Mo4Cu3 (Fmmm, no. 69) / DFT (r2SCAN) / density of states within about 0.2 eV of the Fermi level: 0.620 states/eV per atom
Pt3Si (C2/m), -0.75% biaxial strain in the (001) plane / HSEsol / density of states within about 0.2 eV of the Fermi level: 0.139 states/eV per atom
Hf2Ge (I4/mcm, no. 140), +1.5% uniaxial strain along [001], other dimensions held / hybrid DFT (HSE06) (remark: doubtful) / density of states within about 0.2 eV of the Fermi level: 0.362 states/eV per atom
FeNi5As (P4/mmm, no. 123) / DFT-PBEsol / density of states within about 0.2 eV of the Fermi level: 0.506 states/eV per atom / spin polarisation near the Fermi level: -18.65 % / largest spin moment on one atom: 2.998 μB / magnetocrystalline anisotropy (positive for an easy axis): -0.016 meV/atom / magnetocrystalline anisotropy per volume (positive for an easy axis): -0.215 MJ/m³ / orbital moment of the most magnetic element: 0.055 μB